| crystal | space group | system | theory | result |
|---|---|---|---|---|
| CrFe$_4$LaSr$_4$O$_{15}$ | Cm | - | r2SCAN+U | shear modulus μ 90.1 GPa; Young's modulus (Y) 227 GPa; lateral contraction ratio ν 0.26; crystal density 5.72 g/cm^3; hydrostatic bulk modulus 155 GPa; universal elastic anisotropy (A$_U$) 0.15 |
| IrSrBa$_{14}$ | Imm2 | - | DFT (r2SCAN) | mean net atomic charge of Ba from Bader analysis 0.21 e; mean net atomic charge of Sr from Bader analysis -0.59 e; mean net atomic charge of Ir from Bader analysis -2.32 e |
| Li$_2$GeSeS$_2$ | Cmc2$_1$ | - | hybrid DFT (HSE06) | theoretical band gap 3.22 eV |
| Zr$_5$GaS$_8$ | C2/m | - | DFT (r2SCAN) | colour parameter L* 54; a* 3; colour coordinate b* -8; chroma (C*$_{ab}$) 9 |
| Sn$_2$Zn$_2$Ba$_3$ | C2/m | - | DFT (r2SCAN) | mean net atomic charge of Ba from Bader analysis 1.19 e; mean net atomic charge of Zn from Bader analysis -0.51 e; mean net atomic charge of Sn from Bader analysis -1.28 e |
| TaCuS$_3$ | P2$_1$/m | - | r2SCAN+rVV10 | shear modulus μ 19.3 GPa; Young's modulus (Y) 50.2 GPa; lateral contraction ratio ν 0.30; crystal density 5.63 g/cm^3; hydrostatic bulk modulus 32.6 GPa; universal elastic anisotropy (A$_U$) 6.7 |
| La2Co5Si4 | Fmmm | - | DFT (r2SCAN) | plasma frequency 3.34 eV; v$_F$,rms 3.68 ×10⁵ m/s; ρ$_0$ × λ 17.9 ×10⁻¹⁶ Ω m²; min. plasma freq. 3.06 eV; maximum plasma frequency 3.55 eV; product of resistivity and electron mean free path along the most favourable axis 15.9 ×10⁻¹⁶ Ω m² |
| Rb$_2$MnSO$_4$F$_3$ | P2$_1$/c | - | r2SCAN+U shifted to the HSE06 gap | RI (long-wavelength limit) 1.54; electronic part of the relative permittivity (ε$_{el}$) 2.38; refractive index at 589 nm 1.56; birefringence Δn at long wavelengths 0.057; Δn at 589 nm 0.068; V-number 46 |
| SnCuLaSeS$_2$ | Cmcm | tin-119 Mössbauer spectra | DFT (r2SCAN) | isomer shift at Sn nuclei (CaSnO$_3$ or SnO$_2$ standard) 4.01 mm/s; nuclear quadrupole splitting of Sn 0.28 mm/s; tin electric field gradient (V$_{zz}$) 2.89 ×10²¹ V/m²; electric field gradient asymmetry η at the tin nucleus 0.98 |
| Rb4Pt2AsP | Amm2 | - | r2SCAN+rVV10 | average volume per atom 28.7 Å3/atom |
| SnMoP$_2$O$_8$ | C2/m | - | hybrid DFT (HSE06) | maximum magnitude of the atomic-sphere moment μ(Mo) 1.08 μ_B |
| V4AlSiC2 | P-6m2 | - | DFT (r2SCAN) | nearest-neighbour bond length d(V–C) 2.01 Å; nearest-neighbour bond length d(V–Si) 2.54 Å; nearest-neighbour bond length d(V–Al) 2.72 Å |